r²SCAN on an unrelaxed geometry taken from a crystal predicts that gaseous Rh4F20 (from the crystal with space group P21/c, 2 formula units per primitive cell) has an energy of the broken-symmetry S = 2 state relative to the S = 4 state of 1.0 kJ/mol, an energy of the broken-symmetry S = 0 state relative to the S = 4 state of 2.0 kJ/mol, an energy of the broken-symmetry S = 1 state relative to the S = 4 state of 26.0 kJ/mol, an energy of the S = 0 state relative to the S = 4 state of 287 kJ/mol and an energy of the S = 6 state relative to the S = 4 state of 315 kJ/mol.